Simulation summary

SOGGA gives a film with its surfaces parallel to the (10-10) planes of Cu5Al (~8 Å thick ({11-20} of the parent hexagonal lattice), outermost Cu replaced by Co) a net magnetic moment of 0.5 μB/atom.
HSE06 predicts that Pd4Ag3 (No. 71) has a density of states within about 0.4 eV of the Fermi level of 0.434 states/eV per atom.
r2SCAN predicts that Rb2OsO2F4 (No. 12) has a formation energy of -2.2 eV/atom.
TM gives TaIr17Al54 (No. 160) a density of states within about 0.4 eV of the Fermi level of 0.218 states/eV per atom.
r²SCAN+SOC predicts that Ta2NbV3N6 (No. 174) has a density of states within about 0.4 eV of the Fermi level of 0.243 states/eV per atom.
rVV10 gives arsenic incorporated on the nitrogen sublattice in AgNCO (No. 11) (1 in every 8 substituted) a substitution energy of 1.4 eV.
r2SCAN predicts that a neutral barium vacancy defect (site 1 of 2) in Ba6RhPd (No. 12) (cell size N_atoms = 32) has a mean outward shift of the defect site's first shell of neighbours of 0.323 Å and a largest shift of a host atom of 0.446 Å.
r2SCAN gives a film with its surfaces parallel to the (110) planes of Au8Ag (parent-cubic {100} orientation, with a thickness of about 12 Å) a density of states within about 0.2 eV of the Fermi level of 0.291 states/eV per atom.
SevenNet-0 (machine-learned potential) gives the (110) face of aluminum arsenide (AlAs) (8.0 Å slab) a surface energy of 0.6 J/m2.
r2SCAN predicts that carbon incorporated on the nitrogen sublattice in HfZr2N (No. 166) (1 in every 7 substituted) has a lattice constant a of 3.242 Å, a lattice constant c of 23.69 Å, a mean distance from the doped site to its 6 nearest neighbours of 2.296 Å and a change in volume per atom of 0.585 %.
Stillinger-Weber (force field) gives HgZnTe2 (No. 122) an elastic constant C44 of 21.22 GPa, a Poisson's ratio (Hill average) of 0.340, a longitudinal speed of sound in a polycrystal of 3.159 km/s, a transverse speed of sound in a polycrystal of 1.556 km/s and an elastic Debye temperature of 165.7 K.
HSE12s predicts that vanadium incorporated on the niobium sublattice (site 3 of 3) in BaNb7O9 (No. 123) (1 in every 14 substituted) has a density of states within about 0.4 eV of the Fermi level of 0.160 states/eV per atom.